Bi$_2$SrO$_4$ (space group C2/m) was studied in DFT-LDA (remark: doubtful: it includes the strain energy of another functional's geometry), where its heat of formation equals -1.93 eV atom⁻¹.
Mo$_3$Ti$_5$ (space group P4/mmm) was studied in r²SCAN, where its V/N equals 16.3 Å3/atom.
Within HSE, Mg2Al2FeS6 (space group C2/m) is found to have a net magnetic moment μ of 0.36 μ_B/atom.
Ca$_2$Ge$_4$Se$_3$S$_3$ (space group P2/m) (in the unit cell of Ca$_2$Sn$_4$Se$_3$S$_3$) was studied in GGA-PBEsol, where its nearest-neighbor distance averaged over all atoms equals 2.746 Å and its average of the 6 shortest interatomic distances from the Ge site equals 2.916 Å.